DFT results

HfMoAs₄ [No. 8]
functional: GGA-PBE
remark: doubtful: it includes the strain energy of another functional's geometry
formation enthalpy: -0.46 eV/atom

TiTaSiGe [No. 8]
functional: PET-OMat-S (machine-learned potential)
formation enthalpy: -0.34 eV/atom